{"compound": "single-layer GeSe with the SnS-type structure", "system": "at +1% biaxial strain, uniform polarization reversal at fixed lattice, s is the path length over all atoms", "method": "r2SCAN+rVV10", "remark": "not checked against measurements", "polar displacement of the metals along the armchair axis at s = 0.19 Å [Å]": 0.52, "polar displacement of the metals along the armchair axis at s = 0.42 Å [Å]": 0.37, "polar displacement of the metals along the armchair axis at s = 0.64 Å [Å]": 0.22, "polar displacement of the metals along the armchair axis at s = 0.94 Å [Å]": 0.04, "polar displacement of the metals along the armchair axis at s = 1.18 Å [Å]": 0.00}